DFT results

At the r2SCAN meta-GGA level, TaW2MoTcO15 (space group P-1) shows a ρ of 5.67 g/cc, an energy relative to the most stable decomposition products of 10 meV per atom and a cohesive energy (E_coh) of 6.10 eV atom⁻¹.

At the r2SCAN+rVV10 level, Bi3B4Br5 (space group P1) shows a ρ of 5.55 g/cc, an energy relative to the most stable decomposition products of 32 meV per atom and a cohesive energy (E_coh) of 3.77 eV atom⁻¹.

According to GGA-PBEsol, Be2Cl3F (space group I4_1/acd) has a ρ of 1.75 g/cc and an energy relative to the most stable decomposition products of 8 meV per atom.

At the r2SCAN+rVV10 level, potassium platinum tin germanide (K4PtSn5Ge4) (space group I4mm) shows a ρ of 4.32 g/cc, an energy relative to the most stable decomposition products of 129 meV per atom and a cohesive energy (E_coh) of 3.28 eV atom⁻¹.

At the r2SCAN+U level, nickel molybdenum oxide (Ni2MoO6) (space group P4_2/mnm) shows a ρ of 5.71 g/cc and an energy relative to the most stable decomposition products of 134 meV per atom.

At the r2SCAN0 level, magnesium beryllium oxide (Mg15BeO16) (space group Cm) shows a ρ of 3.61 g/cc and an energy relative to the most stable decomposition products of 53 meV per atom.

At the r2SCAN meta-GGA level, lithium zinc nitride (Li14Zn12N13) (space group P1) shows a ρ of 4.76 g/cc, an energy relative to the most stable decomposition products of 10 meV per atom, a cohesive energy (E_coh) of 3.00 eV atom⁻¹ and a DOS at the Fermi level of 0.16 per eV per atom.

According to r2SCAN meta-GGA, CeGeO4 (space group I4_1/amd) has a ρ of 5.64 g/cc and a cohesive energy (E_coh) of 5.93 eV atom⁻¹.

At the r2SCAN meta-GGA level, lithium platinum phosphide (Li2Pt3P) (space group R-3m) shows a ρ of 11.51 g/cc, an energy relative to the most stable decomposition products of 51 meV per atom, a cohesive energy (E_coh) of 4.63 eV atom⁻¹ and a DOS at the Fermi level of 0.33 per eV per atom.

At the r2SCAN meta-GGA level, KRuO3 (space group Pm-3m) shows a ρ of 5.35 g/cc, an energy relative to the most stable decomposition products of 69 meV per atom and a cohesive energy (E_coh) of 4.50 eV atom⁻¹.

According to r2SCAN+rVV10, Ba5Sn3 (space group P63/mcm) has a ρ of 4.93 g/cc, a cohesive energy (E_coh) of 3.39 eV atom⁻¹ and a DOS at the Fermi level of 1.134 per eV per atom.

At the r2SCAN+rVV10 level, As2S15 (space group C2/c) shows a ρ of 2.38 g/cc, an energy relative to the most stable decomposition products of 29 meV per atom and a cohesive energy (E_coh) of 3.10 eV atom⁻¹.

At the r2SCAN+rVV10 level, SrBi4Te4 (space group P-3m1) shows a ρ of 7.46 g/cc, an energy relative to the most stable decomposition products of 40 meV per atom, a cohesive energy (E_coh) of 3.03 eV atom⁻¹ and a DOS at the Fermi level of 0.02 per eV per atom.

At the r2SCAN+rVV10 level, (CO2)2(SO3) (space group P2_1) shows a ρ of 2.00 g/cc, an energy relative to the most stable decomposition products of 30 meV per atom and a cohesive energy (E_coh) of 5.11 eV atom⁻¹.

At the r2SCAN+rVV10 level, BiSc2O3F3 (space group P31m) shows a ρ of 5.29 g/cc, an energy relative to the most stable decomposition products of 55 meV per atom and a cohesive energy (E_coh) of 5.83 eV atom⁻¹.

According to r2SCAN meta-GGA, tin molybdenum selenide (SnMo6Se8) (space group R-3) has a ρ of 6.89 g/cc, an energy relative to the most stable decomposition products of 28 meV per atom, a cohesive energy (E_coh) of 4.39 eV atom⁻¹ and a DOS at the Fermi level of 0.45 per eV per atom.